{"compound": "tetragonal calcium selenogallate", "space_group": "I422", "method": "r²SCAN+rVV10", "Ga 4s orbital occupancy per atom": 1.0, "occupied Ga 4s band center relative to the valence band maximum [eV]": -6.80, "Ga 4p orbital occupancy per atom": 1.7, "Se 4p orbital occupancy per atom": 4.7, "occupied Se 4p band center relative to the valence band maximum [eV]": -2.05}
{"compound": "trigonal Al₂CuNi₃Ti₂", "space_group": "P3m1", "method": "DFT (r2SCAN)", "Ti 3d orbital occupancy per atom": 2.9, "band center ε_3d − EF of occupied Ti states [eV]": -1.99, "Ni 3d orbital occupancy per atom": 8.8, "band center ε_3d − EF of occupied Ni states [eV]": -2.28, "Cu 3d orbital occupancy per atom": 9.6, "band center ε_3d − EF of occupied Cu states [eV]": -3.72}
{"compound": "monoclinic AsBaSr", "space_group": "P2₁/m", "method": "r²SCAN+rVV10", "Ba 5p orbital occupancy per atom": 6.0, "band center ε_5p − EF of occupied Ba states [eV]": -14.23, "As 4s orbital occupancy per atom": 1.8, "band center ε_4s − EF of occupied As states [eV]": -9.83, "As 4p orbital occupancy per atom": 5.0, "band center ε_4p − EF of occupied As states [eV]": -1.86}
{"compound": "orthorhombic AlFe₄Ge", "space_group": "Pmc2₁", "method": "DFT (r2SCAN)", "Fe 3d orbital occupancy per atom": 6.8, "band center ε_3d − EF of occupied Fe states [eV]": -2.77, "Al 3p orbital occupancy per atom": 2.6, "band center ε_3p − EF of occupied Al states [eV]": -4.02, "Ge 4s orbital occupancy per atom": 1.4, "band center ε_4s − EF of occupied Ge states [eV]": -9.98}
{"compound": "tetragonal HfInSc", "space_group": "I4mm", "method": "DFT (r2SCAN)", "In 5p orbital occupancy per atom": 2.4, "band center ε_5p − EF of occupied In states [eV]": -2.79}
{"compound": "tetragonal Ga₃RhSr", "space_group": "I4mm", "method": "DFT (r2SCAN)", "Rh 4d orbital occupancy per atom": 8.5, "band center ε_4d − EF of occupied Rh states [eV]": -2.35, "Ga 4s orbital occupancy per atom": 1.2, "band center ε_4s − EF of occupied Ga states [eV]": -6.23, "Ga 4p orbital occupancy per atom": 2.2, "band center ε_4p − EF of occupied Ga states [eV]": -2.88}
{"compound": "orthorhombic CuLa₄Rh₃", "space_group": "Pmm2", "method": "DFT (r2SCAN)", "Cu 3d orbital occupancy per atom": 9.7, "band center ε_3d − EF of occupied Cu states [eV]": -3.37}
{"compound": "tetragonal Ag₆Al₂Mg", "space_group": "P4₂/mnm", "method": "DFT (r2SCAN)", "Ag 4d orbital occupancy per atom": 9.8, "band center ε_4d − EF of occupied Ag states [eV]": -5.45, "Al 3p orbital occupancy per atom": 2.9, "band center ε_3p − EF of occupied Al states [eV]": -3.35}